Computed values

[HSE06 on r2SCAN geometries] amorphous InGaZnO4 (cooled at 270 K/ps), O atom (bonded to 3 In; 3.49 Å from the defect) at interstitial H (charge -1; as a hydroxyl; nearest metals Ga at 2.3 Å, Ga at 2.8 Å, In at 3.3 Å, In at 3.3 Å and In at 3.6 Å) (remark: such values missed their lab check; a learned potential made the glass; metals trap two of the electrons, and in HSE06 such forms are almost never as stable as charge +1): ¹⁷O quadrupole coupling constant (C_Q) = 5.28 MHz